Simulation summary

Crystal & Space group & System & Functional & Remark & Energy of substitution [eV] \\
\hline
orthorhombic FeCoAl$_{2}$ & Pmma & $\mathrm{Sn_{Al}}$ (next to 2 Co and 6 Fe), 1/16 substitution & LDA & doubtful: it includes the strain energy of another functional's geometry & 2.5 \\